crystal & case & method & remark & spectral width of the emission at T = 0 K (h⁺ capture, initial q = -3) [eV] \\
\hline
monoclinic hafnium oxide & substitutional Pd on the Hf site, total magnetization (μB): 0 for q = -2, 1 for q = -3 & DD-r2SCAN & the host also self-traps holes; such values missed their lab check & 0.61 \\